Simulation summary

Formula, System, Method, Remark, Mean polar displacement of Ti along a [Å], Mean polar displacement of Ti along b [Å], Mean polar displacement of Ti along c [Å]
rutile TiO2 with 2 Al for Ti and 1 O vacancy in 16 formula units, "lowest arrangement found, (001) film clamped to the lattice of RuO2, space group Cm, the ideal rutile cell's axes a ≤ b", PBEsol, not checked against measurements; the rutile cell can't hold a distortion that may lower it; functionals disagree on whether it's polar; undoped rutile TiO2 comes out much too soft; includes local shifts around the defects, 0.030, 0.030, 0.004
perovskite SrTiO3 with 1 La for Sr and 1 Al for Ti in 8 formula units, "one quasi-random cell, stress-free, space group P1, pseudocubic axes a ≤ b ≤ c", LDA, not checked against measurements; omits the quantum motion that keeps real SrTiO3 non-polar; includes local shifts around the defects, 0.001, 0.005, 0.004